Simulation summary

Formula	Case	Method	Remark	Isotropic component of the ⁵⁷Fe A tensor [MHz]	⁵⁷Fe dipolar hyperfine parameter A_dip (A∥ = A_iso + 2A_dip) [MHz]
β-gallia	Fe replacing Ga (Fe_Ga), charge -1, spin 2, on the Ga site with 6 O at a mean 2.00 Å, about Cs symmetry, nucleus: Fe with 6 O at 2.01 to 2.22 Å, part of the defect and with the most spin	PBEsol on HSE06 geometries	transition-metal guests' couplings missed their lab check; the orbital term is left out, and may be large	-19.4	4.23